DFT results

Na2In3SnPb2 [Pmmm] by DFT-PBE -> average nearest-neighbor distance around Sn (CN = 12) 3.369 Å